[LDA] Zr3AlC2 MAX phase, oxygen incorporated on the carbon sublattice (O(C)), 6.25% O-doped: N(E) within ~0.4 eV of EF = 0.312 states/eV per atom
[r²SCAN] RhSnPb (space group Ima2): N(E) within ~0.4 eV of EF = 0.459 states/eV per atom, energy of mixing ΔE_mix (reference states: RhSn2 and RhPb2, both in space group I4/mcm) = 20.27 meV/atom
[LDA] NbW5Mo2 (space group C2/m, No. 12), neutral interstitial hydrogen (H(i)), calculated in a cell of 24 atoms: N(E) within ~0.4 eV of EF = 0.489 states/eV per atom
[GGA-PBEsol] Ir7Cu (space group Fm-3m, No. 225), gold incorporated on the copper sublattice (Au(Cu)), substituted fraction x = 1/4: N(E) within ~0.4 eV of EF = 1.178 states/eV per atom
[LDA] CeNiAs (space group P-6m2, No. 187), aluminum incorporated on the arsenic sublattice (Al(As)), substituted fraction x = 1/8: N(E) within ~0.4 eV of EF = 2.721 states/eV per atom, spin polarization near EF = 10.54 %, M_tot per cell = 1.111 μB, largest atomic spin magnetic moment = 0.137 μB
[r²SCAN] Sr2Pd3InSn4 (space group P-4m2, No. 115), neutral palladium vacancy (V(Pd)) (8-fold site), calculated in a cell of 30 atoms: N(E) within ~0.4 eV of EF = 0.414 states/eV per atom
[r2SCAN-L] Sc3P (space group Pnma, No. 62), hafnium incorporated on the scandium sublattice (Hf(Sc)) (3-fold site), substituted fraction x = 1/24: N(E) within ~0.4 eV of EF = 0.984 states/eV per atom
[r²SCAN] Mg2Zr2PdPt3 (space group Imm2, No. 44): N(E) within ~0.4 eV of EF = 0.536 states/eV per atom, energy of mixing ΔE_mix (reference states: MgZrPd2 and MgZrPt2, both in space group P63/mmc) = -12.12 meV/atom
[GGA-PBEsol] YRuP (space group P-62m, No. 189), neutral interstitial hydrogen (H(i)), calculated in a cell of 27 atoms: N(E) within ~0.4 eV of EF = 0.353 states/eV per atom
[GGA-PBEsol] Al4NPAs2 (space group Pmm2, No. 25), neutral arsenic vacancy (V(As)), calculated in a cell of 32 atoms: N(E) within ~0.4 eV of EF = 0.166 states/eV per atom
[r²SCAN] Hf6PdGa2 (space group P-62m, No. 189), neutral interstitial argon (Ar(i)), calculated in a cell of 27 atoms: N(E) within ~0.4 eV of EF = 0.693 states/eV per atom
[LDA] Ge3BiGaTe6 (space group Cm, No. 8) (remark: doubtful: the average over energy may be far from the value at the Fermi level itself, and can even change the other way): N(E) within ~0.4 eV of EF = 0.362 states/eV per atom
[HSE03] BaSr2Ga2Al3 (space group P63/mmc): N(E) within ~0.4 eV of EF = 0.348 states/eV per atom
[PBEsol+SOC] V3Ir5 (space group Amm2, No. 38): N(E) within ~0.4 eV of EF = 0.865 states/eV per atom
[AM05] La6IrCoPt2 (space group R3), neutral Pt interstitial, 30-atom cell: N(E) within ~0.4 eV of EF = 0.760 states/eV per atom
[HSE] Hf2Al5Ga (space group C222, No. 21): N(E) within ~0.4 eV of EF = 0.254 states/eV per atom